First-principles data

## clean molybdenum (110) surface, reaction CF3C2H4SH → C3H4F3S* + H* (by S-H scission), surface cell area 1.12 nm²
r2SCAN+rVV10 results
S–H separation at the saddle point for the bond that breaks: 1.42 Å
lower limit of the transition-state imaginary frequency: 45 1/cm
zero-point correction to the TS energy referenced to the separated reactants: -0.01 eV